DFT results

## a layer of atomic H on the Si/Ti-terminated TiSi(210) surface, axes b < c < a, 10.3 H atoms/nm²
RPBE on rescaled rev-vdW-DF2 geometries results
remark: the same calculation in rev-vdW-DF2 missed its lab check on pure metals
mean adsorption energy per adsorbed H atom w.r.t. ½ H2 in the gas phase, negative if exothermic: 0.03 eV

## the reaction Ir(EtCp)(chd)* → Ir(cyclo[CH2CHCHCHCHCH])(EtCp)* + H* on Ir(211) precovered with 1.6 (EtCp) per nm², 1.82 nm² cell, chd: 1,3-cyclohexadiene
rev-vdW-DF2 results
C–H distance in the transition state, breaking bond: 1.36 angstrom
rigid-slab imaginary frequency at the first-order saddle point, given as a positive number: 315 cm⁻¹
Q_ads^TS (Bader, net): -0.36 e
ZPE(TS) − ZPE(reactant state): -0.14 eV

## gallium zinc oxide (amorphous, 1 Ga per 1 Zn), O atom (bonded to 2 Ga and 1 Zn; 2.80 Å from the defect) at an O vacancy holding two H (charge 0; as two H on metals; the missing O was bonded to 2 Ga and 1 Zn; nearest metals Ga at 1.7 Å, Ga at 2.0 Å, Zn at 2.4 Å, Zn at 3.0 Å and Zn at 3.3 Å)
DFT (r2SCAN) results
remark: not checked against measurements; a learned potential made the glass; with the core hole its sign may differ
initial-state O 1s core-level binding energy shift relative to the O average in the defect-free film: 0.06 eV
initial-state O 1s core-level binding energy shift relative to the same atom in the defect-free structure: 0.04 eV

## β-Ga2O3 in C2/m, interstitial Zn, charge +2, no free-carrier scattering, 1e20 defects/cm³
PBEsol (partly with r2SCAN force constants) + T-matrix and Boltzmann transport results
remark: the same calculation in r2SCAN missed its lab check on dopants that give free carriers; the defect's scattering is probably a little low; the longest shear waves are probably too slow
average defect scattering rate of 1 THz phonons from the force-constant difference alone: 1.1 ns⁻¹